Q: What does r²SCAN give for La5Nb2O12 (C2/m)?
A: The electron effective mass m* is 15.00 m_0.

Q: What does r²SCAN+rVV10 give for C6H16Cl4N2Pb (P21/c, no. 14)?
A: The electron effective mass m* is 0.61 m_0.

Q: What does r²SCAN give for Ca2La3Sb3O14 (R-3m, no. 166)?
A: The electron effective mass m* is 0.45 m_0.

Q: What does r²SCAN+U+rVV10 give for Cs3Mn2SnBr9 (P-3m1)?
A: The electron effective mass m* is 0.38 m_0.

Task: estimate the r²SCAN+rVV10 result for Ca2CuO2Br2 (I4/mmm, no. 139).
Answer: electron effective mass m* 1.20 m_0

Q: What does r²SCAN+U give for BiMnFeAmO6 (P21)?
A: The electron effective mass m* is 1.50 m_0.

Q: What does r²SCAN+U give for La4Mn3TiO12 (P-1, no. 2)?
A: The electron effective mass m* is 0.89 m_0.

Q: What does r²SCAN+U give for manganese nitrate (Mn(NO3)2) (Pa-3, no. 205)?
A: The electron effective mass m* is 7.20 m_0.

Q: What does r²SCAN give for CdThMo3O12 (P63/m, no. 176)?
A: The electron effective mass m* is 5.30 m_0.

Task: estimate the r²SCAN+U+rVV10 result for K2CuMnBr6 (I4/m, no. 87).
Answer: electron effective mass m* 0.80 m_0

Q: What does r²SCAN give for Na2MgHf2S6 (C2/m)?
A: The electron effective mass m* is 0.73 m_0.

Q: What does r²SCAN+rVV10 give for In2Se5 (I4/m, no. 87)?
A: The electron effective mass m* is 0.22 m_0.

Task: estimate the r²SCAN result for KTlSiF6 (P312).
Answer: electron effective mass m* 0.83 m_0

Q: What does r²SCAN give for NaBeBO3 (P-1, no. 2)?
A: The electron effective mass m* is 0.54 m_0.

Task: estimate the r²SCAN+rVV10 result for RbInSnCl6 (P312, no. 149).
Answer: electron effective mass m* 1.10 m_0

Q: What does r²SCAN+U give for KNa2UF6 (R3, no. 146)?
A: The electron effective mass m* is 0.62 m_0.

Q: What does r²SCAN+rVV10 give for ordered Hg0.5Zn0.5Se (R3m, no. 160)?
A: The electron effective mass m* is 0.04 m_0.

Q: What does r²SCAN+rVV10 give for Cs3AcNp2Te6 (C2/m, no. 12)?
A: The electron effective mass m* is 0.50 m_0.

Q: What does r²SCAN+U+rVV10 give for Tl2V3Br8 (C2/m, no. 12)?
A: The electron effective mass m* is 3.00 m_0.

Task: estimate the r²SCAN result for strontium hexafluorotitanate (SrTiF6) (R-3m, no. 166).
Answer: electron effective mass m* 11.00 m_0

Q: What does r²SCAN+rVV10 give for Re2O5(SO4)2 (Pba2, no. 32)?
A: The electron effective mass m* is 18.00 m_0.

Q: What does r²SCAN+U give for Fe3Sb4O6F6 (R3m, no. 160)?
A: The electron effective mass m* is 0.61 m_0.

Q: What does r²SCAN+rVV10 give for C10H8FeN4O2 (P-1, no. 2)?
A: The electron effective mass m* is 8.90 m_0.

Task: estimate the r²SCAN result for AgInF6 (R-3, no. 148).
Answer: electron effective mass m* 16.00 m_0